DFT results

According to r2SCAN with half a core hole, an O atom (neighbours Ga at 1.85 Å (which has 4 O), In at 2.05 Å (5 O), Zn at 2.09 Å (5 O); 2.68 Å from the defect) at an O vacancy (charge +2; the missing O was bonded to 1 In, 1 Ga and 1 Zn; nearest metals Ga at 2.3 Å, In at 2.5 Å, Zn at 2.7 Å, Ga at 2.7 Å and Ga at 3.2 Å) in InGaZnO₄ (amorphous) (remark: such values missed their lab check; a learned potential made the glass) has a ΔE_onset (O K-edge XAS, relative to the same atom without the defect) of -0.58 eV and a centre-of-gravity shift of the O K-edge absorption spectrum with respect to the same atom in the defect-free cell of -0.03 eV.